Calculated properties

Calculations on CsYIn2I4Br2 (space group P1) with r2SCAN0 (remark: doubtful: it includes the strain energy of another functional's geometry) yield a formation energy referenced to the R3 phases of CsYIn<sub>2</sub>Br<sub>6</sub> and CsYIn<sub>2</sub>I<sub>6</sub> of -3.014 meV/atom.